Within r2SCAN on HSE06 geometries, Ti on In's site next to a vacancy of In in bixbyite In2O3 in Ia-3 (charge -1, spin 1/2, on the In site with 6 O at a mean 2.18 Å and the In site with 6 O at a mean 2.19 Å, about C1 symmetry, nucleus: In with 6 O at 2.11 to 2.23 Å, 2.23 Å from the atom with the most spin) (remark: this charge is never the stable one; the isotropic part lacks core polarization) is found to have an A_iso(¹¹⁵In) of -150 MHz and an axial component of the ¹¹⁵In hyperfine tensor, (A∥ − a_iso)/2 of 1.00 MHz.